{"formula": "Al9MoNbTa", "sg": "Fmm2, No. 42", "case": "neutral Al vacancy (next to 8 Al, 2 Mo and 2 Ta), supercell of 36 atoms", "xc": "HSE03", "DOS near E_F (about ±0.4 eV) [states/eV per atom]": 0.145}
{"formula": "Ir3Pt", "sg": "P4/mmm, No. 123", "case": "neutral Pt vacancy, supercell of 48 atoms", "xc": "r2SCAN", "DOS near E_F (about ±0.4 eV) [states/eV per atom]": 1.013}
{"formula": "MgY2Rh4P3", "sg": "C222", "case": "Sb substituting for P (8-fold site), 1 in 9", "xc": "r²SCAN-L", "DOS near E_F (about ±0.4 eV) [states/eV per atom]": 0.470}
{"formula": "Ag7Pt", "sg": "Fm-3m, No. 225", "xc": "HSE06", "DOS near E_F (about ±0.4 eV) [states/eV per atom]": 0.198}
{"formula": "As2PPd8", "sg": "P-1, No. 2", "case": "neutral As vacancy, supercell of 33 atoms", "xc": "BEEF-vdW", "DOS near E_F (about ±0.4 eV) [states/eV per atom]": 0.429}
{"formula": "La2MgNi3Sb4", "sg": "P-4m2, No. 115", "xc": "LDA", "DOS near E_F (about ±0.4 eV) [states/eV per atom]": 0.383}
{"formula": "Ge6Ni6V", "sg": "P6/mmm, No. 191", "xc": "LDA", "DOS near E_F (about ±0.4 eV) [states/eV per atom]": 0.582, "spin polarization near the Fermi level [%]": -8.52, "maximum spin magnetic moment on a single atom [μ_B]": 1.944}
{"formula": "Ti4Ta3NbC8", "sg": "P-1", "xc": "HISS", "DOS near E_F (about ±0.4 eV) [states/eV per atom]": 0.229}
{"formula": "SnTa3", "sg": "Pm-3n, No. 223", "xc": "vdW-DF3-opt2", "DOS near E_F (about ±0.4 eV) [states/eV per atom]": 1.021}
{"formula": "Ni9SbZn2", "sg": "P4/mmm, No. 123", "case": "Sb-site As, substituted fraction x = 1/4", "xc": "r2SCAN", "DOS near E_F (about ±0.4 eV) [states/eV per atom]": 0.753, "spin polarization near the Fermi level [%]": -46.69, "M_tot per cell [μ_B]": 11.95, "maximum spin magnetic moment on a single atom [μ_B]": 0.541}
{"formula": "tantalum diselenide", "sg": "P-6m2, No. 187", "case": "Se-site P (site 1 of 4), substituted fraction x = 1/24", "xc": "rVV10", "DOS near E_F (about ±0.4 eV) [states/eV per atom]": 0.688}
{"formula": "gamma2-Al8Mn5", "case": "Al-site vanadium (next to 9 Al and 3 Mn), substituted fraction x = 1/16", "xc": "PBEsol", "DOS near E_F (about ±0.4 eV) [states/eV per atom]": 0.670, "spin polarization near the Fermi level [%]": -13.32, "M_tot per cell [μ_B]": 2.89, "maximum spin magnetic moment on a single atom [μ_B]": 0.936}
{"formula": "Mg2SrZn2", "sg": "I4/mmm, No. 139", "case": "neutral Sr-on-Zn antisite defect, supercell of 25 atoms", "xc": "r²SCAN+SOC", "DOS near E_F (about ±0.4 eV) [states/eV per atom]": 0.557}
{"formula": "AgGa10La2", "sg": "C2/m, No. 12", "case": "Ga-site In (site 1 of 4), substituted fraction x = 1/40", "xc": "WC", "DOS near E_F (about ±0.4 eV) [states/eV per atom]": 0.312}
{"formula": "HfMg2Pd9", "sg": "P4/mmm, No. 123", "case": "neutral Pd vacancy (site 2 of 4), supercell of 48 atoms", "xc": "PBEsol", "DOS near E_F (about ±0.4 eV) [states/eV per atom]": 0.762}
{"formula": "Ga5In4Zn", "sg": "P1, No. 1", "case": "Ga-site Ge (site 2 of 5), substituted fraction x = 1/15", "xc": "PBEsol", "DOS near E_F (about ±0.4 eV) [states/eV per atom]": 0.389}
{"formula": "Co3CuMgY", "sg": "R3m, No. 160", "xc": "LAK", "DOS near E_F (about ±0.4 eV) [states/eV per atom]": 0.572, "spin polarization near the Fermi level [%]": -30.03, "maximum spin magnetic moment on a single atom [μ_B]": 1.643}
{"formula": "Hf2InTe4", "sg": "P2/m", "case": "Ta substituting for Hf (site 1 of 2), 1 in 8", "xc": "vdW-DF-C09", "DOS near E_F (about ±0.4 eV) [states/eV per atom]": 0.404}
{"formula": "HfN4Sc4", "sg": "R-3m, No. 166", "case": "neutral Hf vacancy, supercell of 36 atoms", "xc": "PBEsol", "DOS near E_F (about ±0.4 eV) [states/eV per atom]": 0.273}
{"formula": "BaBiO6Pt", "sg": "P312, No. 149", "case": "O-site N, substituted fraction x = 1/18", "xc": "PBEsol", "DOS near E_F (about ±0.4 eV) [states/eV per atom]": 0.549}
{"formula": "Co2Ni5PdPt", "sg": "Cm, No. 8", "xc": "LDA", "DOS near E_F (about ±0.4 eV) [states/eV per atom]": 1.379, "spin polarization near the Fermi level [%]": -61.96, "maximum spin magnetic moment on a single atom [μ_B]": 1.746}
{"formula": "Cl8FeLi6 Suzuki phase", "case": "Cl-site Br (6-fold site), 6.25% Br-doped", "xc": "PBEsol", "remark": "doubtful: the average over energy may be far from the value at the Fermi level itself, and can even change the other way", "DOS near E_F (about ±0.4 eV) [states/eV per atom]": 0.279}
{"formula": "Zr5Ge4", "sg": "P63/mcm", "case": "Mo substituting for Zr (8-fold site), 1 in 20", "xc": "r2SCAN", "DOS near E_F (about ±0.4 eV) [states/eV per atom]": 0.399}
{"formula": "TiTa5C3", "sg": "R3", "case": "neutral O interstitial, 36-atom cell", "xc": "HSE06", "DOS near E_F (about ±0.4 eV) [states/eV per atom]": 0.259}